m-Hf0.5Zr0.5O2 (-101) slab in vacuum (P21/c, 8 cation layers), Hf and Zr in alternate planes, with 5 H2O taken up on each face per 35 Å² cell by PBEsol on r2SCAN+rVV10 geometries (remark: not checked against measurements) → ΔE vs. bulk m-phase (P21/c) and free H2O at 0 K -261.3 meV per cation
a free-standing (010) film of 4 cation layers cut from polar orthorhombic (Pca21) ZrO2, polar axis c, with 2 H2O taken up on each face per 27 Å² cell by PBEsol on r2SCAN+rVV10 geometries (remark: not checked against measurements; it may have no barrier to the lower form; only metastable) → ΔE vs. bulk m-phase (P21/c) and free H2O at 0 K -21.6 meV per cation
antipolar Pbca HfO2 (001) slab in vacuum (6 cation layers), indexed on a 10.0 × 5.2 × 5.0 Å cell, with 5 H2O taken up on each face per 52 Å² cell by PBEsol on r2SCAN+rVV10 geometries (remark: not checked against measurements) → ΔE vs. bulk m-phase (P21/c) and free H2O at 0 K -45.8 meV per cation, bulk energy of the parent phase with respect to monoclinic P21/c bulk 42.3 meV per cation